Computed values

- wurtzite AlN with La on 25% of the cation sites, with the dopants filling whole columns along c, stress-free, Al36La12N48 cell: r²SCAN+rVV10 √(C33^D/ρ) 8.41 km s⁻¹
- Lu-doped wurtzite AlN with Lu on 25% of cation sites, fully relaxed, single Al36Lu12N48 SQS: r²SCAN+rVV10 √(C33^D/ρ) 7.37 km s⁻¹
- wz-AlN:Mg,Si with 16.7% Mg and 16.7% Si as percentages of all cation sites, fully relaxed, single Al32Mg8Si8N48 SQS: LDA √(C33^D/ρ) 10.55 km s⁻¹
- Ga-doped wurtzite Al0.67Sc0.33N with Ga on 25% of cation sites, fully relaxed, single Al20Sc16Ga12N48 SQS: HSE06 √(C33^D/ρ) 8.08 km s⁻¹
- wurtzite GaN with Sc on 41.7% of the cation sites, (0001) film at -3% biaxial strain, one quasi-random Ga28Sc20N48 cell: LDA (remark: not checked against measurements) √(C33^D/ρ) 7.52 km s⁻¹
- wz-AlN:In,La with 12.5% In and 12.5% La as percentages of all cation sites, fully relaxed, single Al36In6La6N48 SQS: r²SCAN √(C33^D/ρ) 8.26 km s⁻¹
- wurtzite GaN with Li on 4.17% of the cation sites and Hf on 8.33% of the cation sites, stress-free, one quasi-random Ga42Hf4Li2N48 cell: PBEsol (remark: not checked against measurements) √(C33^D/ρ) 7.12 km s⁻¹
- wz-AlN:Sr,Zr with 8.33% Sr and 8.33% Zr as percentages of all cation sites, fully relaxed, single Al40Sr4Zr4N48 SQS: HSE06 √(C33^D/ρ) 9.15 km s⁻¹